Simulation summary

| Compound | Space group | Theory | Result |
|---|---|---|---|
| V$_6$InGe | Pm$\bar{3}$, no. 200 | r²SCAN | plasma frequency 1.92 eV; rms Fermi velocity 1.45 ×10⁵ m/s; resistivity times mean free path 21.3 ×10⁻¹⁶ Ω m² |
| MgMn$_4$S$_6$ | P$\bar{1}$, no. 2 | r²SCAN | plasma frequency 0.47 eV; rms Fermi velocity 1.31 ×10⁵ m/s; resistivity times mean free path 316 ×10⁻¹⁶ Ω m²; lowest plasma frequency 0.38 eV; highest plasma frequency 0.60 eV; resistivity times mean free path along best axis 216 ×10⁻¹⁶ Ω m² |
| Y$_2$MnAuC | P4/mmm, no. 123 | r²SCAN | plasma frequency 3.09 eV; rms Fermi velocity 4.40 ×10⁵ m/s; resistivity times mean free path 24.1 ×10⁻¹⁶ Ω m²; lowest plasma frequency 2.98 eV; highest plasma frequency 3.31 eV; resistivity times mean free path along best axis 22.0 ×10⁻¹⁶ Ω m² |
| MgRuRhSn | F$\bar{4}$3m, no. 216 | r²SCAN | plasma frequency 5.64 eV; rms Fermi velocity 7.91 ×10⁵ m/s; resistivity times mean free path 12.3 ×10⁻¹⁶ Ω m² |
| Pt$_5$Ag$_2$Zn | I4/mmm, no. 139 | r²SCAN | plasma frequency 4.15 eV; rms Fermi velocity 3.66 ×10⁵ m/s; resistivity times mean free path 13.5 ×10⁻¹⁶ Ω m²; lowest plasma frequency 3.13 eV; highest plasma frequency 4.58 eV; resistivity times mean free path along best axis 10.5 ×10⁻¹⁶ Ω m² |
| Li$_4$Ag$_4$Au | I4/mmm, no. 139 | r²SCAN | plasma frequency 5.06 eV; rms Fermi velocity 8.36 ×10⁵ m/s; resistivity times mean free path 17.1 ×10⁻¹⁶ Ω m²; lowest plasma frequency 4.76 eV; highest plasma frequency 5.61 eV; resistivity times mean free path along best axis 14.4 ×10⁻¹⁶ Ω m² |
| SrCa$_3$Pd | Pmn2$_1$, no. 31 | r²SCAN+rVV10 | plasma frequency 2.08 eV; rms Fermi velocity 3.17 ×10⁵ m/s; resistivity times mean free path 38.7 ×10⁻¹⁶ Ω m²; lowest plasma frequency 1.88 eV; highest plasma frequency 2.24 eV; resistivity times mean free path along best axis 34.9 ×10⁻¹⁶ Ω m² |
| Ca2FePt3Si4 | P-4m2 | r²SCAN | plasma frequency 2.27 eV; rms Fermi velocity 3.00 ×10⁵ m/s; resistivity times mean free path 31.5 ×10⁻¹⁶ Ω m²; lowest plasma frequency 1.38 eV; highest plasma frequency 2.61 eV; resistivity times mean free path along best axis 24.7 ×10⁻¹⁶ Ω m² |